Calculated properties

r²SCAN+rVV10 gives antifluorite dimagnesium stannide (111) (7.9 Å thick film) an EA of 2.94 eV. HSEsol predicts that KLaHf₂O₆ (100) (Imm2) (8.8 Å thick film) (remark: doubtful: the cells may differ in a second way, such as a distortion that only some of them made, so their differences needn't come from the stated change) has an EA of 1.97 eV. r²SCAN+D3(BJ) predicts that LaSO (110) (Cmce) (8.0 Å thick film) has an EA of 1.62 eV. DFT-PBE predicts that InGaAsSb (11-20) (P3m1) (6.6 Å thick film) has an EA of 4.46 eV. r²SCAN+D3(BJ) predicts that a 2D form of BiSbSe₃ (R3m) (3 monolayers) (remark: doubtful) has an EA of 5.08 eV. DFT (LDA) gives a 2D form of Sn₂S₃Se (Cm) (2 monolayers) (remark: doubtful) an EA of 5.27 eV. DFT (r2SCAN) gives the (010) surface of Na3In2CoO6 (C2/m) (14.1 Å film) an EA of 2.90 eV. DFT-PBEsol gives Ga₃Al₂As₃Sb₂ (11-20) (R3m) (4.1 Å thick film) an EA of 3.75 eV.